Computed values

We ran MACE-MPA-0 (machine-learned potential) on ordered CdS0.5Se0.5 (space group P3m1) (biaxial ε∥ = -3%, (0001) plane) and found that its elastic strain energy is 12.53 meV/atom and its average in-plane stress (σxx + σyy)/2 (tensile > 0) is -2.431 GPa.
When ordered Ba0.5Sr0.5HfO3 (space group P4/mmm) (biaxial ε∥ = -3%, (001) plane) is calculated with GGA-PBEsol, the elastic strain energy is 36.40 meV/atom and the average in-plane stress (σxx + σyy)/2 (tensile > 0) is -14.57 GPa.
We ran PET-OMAD-S (machine-learned potential) on C3Ti2V (space group Immm) (biaxial ε∥ = +1%, (100) plane) and found that its elastic strain energy is 2.858 meV/atom and its average in-plane stress (σxx + σyy)/2 (tensile > 0) is 4.912 GPa.
When CuAu-ordered Ga0.5Al0.5N (+3% biaxial strain parallel to (110), zero out-of-plane strain) is calculated with PET-OMat-S (machine-learned potential), the elastic strain energy is 24.04 meV/atom and the average in-plane stress (σxx + σyy)/2 (tensile > 0) is 10.74 GPa.
We ran PET-OMat-S (machine-learned potential) on IrRh2Al3 (space group C2/m) (-2.4% biaxial strain in the (001) plane) and found that its elastic strain energy is 19.92 meV/atom and its average in-plane stress (σxx + σyy)/2 (tensile > 0) is -10.38 GPa.
We ran MACE-MPA-0 (machine-learned potential) on ordered Ge0.5Si0.5O2 (space group C222_1) (biaxial ε∥ = -0.5%, (010) plane) and found that its elastic strain energy is 0.102 meV/atom and its average in-plane stress (σxx + σyy)/2 (tensile > 0) is -0.205 GPa.
When Mg6ZnS7 (space group R-3m) (-0.75% biaxial strain in the (0001) plane) is calculated with GGA-PBE, the elastic strain energy is 1.048 meV/atom and the average in-plane stress (σxx + σyy)/2 (tensile > 0) is -1.279 GPa.
When Ti2WGe6 (space group C222) (+3% biaxial strain in the (001) plane) is calculated with MACE-MPA-0 (machine-learned potential), the elastic strain energy is 21.18 meV/atom and the average in-plane stress (σxx + σyy)/2 (tensile > 0) is 6.881 GPa.